Simulation summary

Co3Zn (P4/mmm), (110) facet, 3.6 Å slab by PBEsol+SOC (remark: doubtful: it includes the strain energy of another functional's geometry) → surface energy σ 2.33 J/m2